According to GGA-PBEsol, Ti2Co5Cu [I4/mmm] has a net spin moment of 0.4 μB per atom.
At the r²SCAN level, Eu2O2S [P-3m1, #164] shows a net spin moment of 2.4 μB per atom.
At the r²SCAN level, a (10-10) film of FeCo4Pt (about 10 Å thick, with Pd for the outermost Co) shows a net spin moment of 1.5 μB per atom.
At the TASK level, Co6Mn4SiGe [Amm2, #38] shows a net spin moment of 1.7 μB per atom.
At the r²SCAN level, the (11-20) surface plane of Ni3Pt3Co [R3m, #160] (5.3 Å thin film) shows a net spin moment of 0.8 μB per atom.
According to r²SCAN, the (110) surface of FeRh5Pt4 [P4/mmm] (7.7 Å film) (remark: not the ground state) has a net spin moment of 0.6 μB per atom.
At the r²SCAN+D3(BJ) level, OsHBr2Cl4 [C2/m, #12] shows a net spin moment of 0.4 μB per atom.
According to r²SCAN+D3(BJ)-ATM, the (010) surface plane of VHfO4 [P2/c, #13] (5.1 Å thin film) has a net spin moment of 0.2 μB per atom.
At the GGA-PBEsol level, a slab cut parallel to the (010) plane of Ga2IrO6 (film thickness ~10 Å, plane indexed on the ordered lattice, S replacing the outermost O atoms) shows a net spin moment of 0.0 μB per atom.
In the lab, FeCo (Pm-3m) shows a saturation moment per atom of 2.5 μB (0 K). According to TM, FeCo [Pm-3m, #221] has a net spin moment of 2.3 μB per atom.
At the rVV10 level, a two-dimensional (2D) nanosheet of OsO2Cl2 [I4/mmm, #139] (3 ML) (remark: doubtful: the cells may be in different spin or electronic states, so their differences needn't come from the stated change) shows a net spin moment of 0.0 μB per atom.
According to r²SCAN, Ga4Mn2Y [I4/mmm, #139] has a net spin moment of 0.9 μB per atom.
According to LDA (VWN), Ta2MnRu [P4/mmm] has a net spin moment of 0.0 μB per atom.
At the r²SCAN level, the (100) surface plane of inverse trirutile WCr2O6 [P42/mnm, #136] (4.6 Å thin film) (remark: not the ground state) shows a net spin moment of 0.7 μB per atom.
At the GGA-PBEsol level, Ru4Co3Ir5 [C2] shows a net spin moment of 0.1 μB per atom.
At the BEEF-vdW level, Co2AgCu3Ca4O4S4 [C222, #21] (remark: doubtful) shows a net spin moment of 0.2 μB per atom.
At the DFT-LDA level, the (10-10) surface plane of Al4CoRh2Ir [R-3m, #166] (6.0 Å thin film) shows a net spin moment of 0.0 μB per atom.
At the GGA-PBEsol level, InMn7Ti [Imm2, #44] (remark: doubtful) shows a net spin moment of 0.4 μB per atom.
At the GGA-PBEsol level, the (001) surface plane of SnErGe [Cmcm, #63] (4.0 Å thin film) shows a net spin moment of 0.9 μB per atom.
At the GGA-PBEsol level, the (110) surface plane of Fe2V3 [P4/mmm, #123] (4.1 Å thin film) shows a net spin moment of 0.0 μB per atom.
At the WC level, Co3U2Ge [P63/mmc, #194] shows a net spin moment of 0.0 μB per atom.
At the HSE level, the (10-10) surface plane of TiLiRb2Cl6 [P-3m1, #164] (12.1 Å thin film) shows a net spin moment of 0.1 μB per atom.
According to HSE, YScCuS2Te2O14 [P1] has a net spin moment of 0.0 μB per atom.
At the GGA-PBEsol level, CrTi2Hf2N4 [Cm, #8] shows a net spin moment of 0.0 μB per atom.
According to GGA-PBEsol, μ-Fe6Ta7 has a net spin moment of 0.5 μB per atom.
According to TM, the (010) surface of Ni5Al [Pmmn] (11.1 Å film) has a net spin moment of 0.3 μB per atom.
At the r²SCAN+SOC level, a slab cut parallel to the (001) plane of PtCo (around 7 angstroms thick, outermost platinum swapped out for rhodium) (remark: doubtful) shows a net spin moment of 1.5 μB per atom.
At the r²SCAN level, the (110) surface plane of CoIr2Ru [P4/mmm, #123] (3.8 Å thin film) (remark: doubtful: the cells may be in different spin or electronic states, so their differences needn't come from the stated change) shows a net spin moment of 0.9 μB per atom.
At the r²SCAN level, a (001) film of Co2PtNi2 (about 8 Å thick ({110} on the underlying tetragonal axes)) shows a net spin moment of 1.2 μB per atom.
At the rMS-RPBEl level, a two-dimensional (2D) nanosheet of manganese disulfide (MnS2) [R-3m, #166] (3 ML) shows a net spin moment of 1.0 μB per atom.
At the GGA-PBEsol level, a slab cut parallel to the (110) plane of Zn2ZrY (film thickness ~7 Å, plane indexed on the ordered lattice, Dy replacing the outermost Y atoms) shows a net spin moment of 0.8 μB per atom.
According to GGA-PBEsol, Ni2FeAlC [P4/mmm, #123] has a net spin moment of 0.2 μB per atom.